Computed values

formula, symmetry, theory, result
RuCuZn2, Fm-3m, WC, cell volume per atom 12.7 Å3/atom
K2SnH6, "Fm-3m, no. 225", AFQMC, cohesive energy of the solid 2.155 eV/atom